First-principles data

Task: estimate the HSE06 result for Na4H2O2BrCl (Pm) (remark: doubtful: it includes the strain energy of another functional's geometry).
Answer: enthalpy of mixing ΔH_mix from the P21/m end members Na2HOCl and Na2HOBr 2.922 meV/atom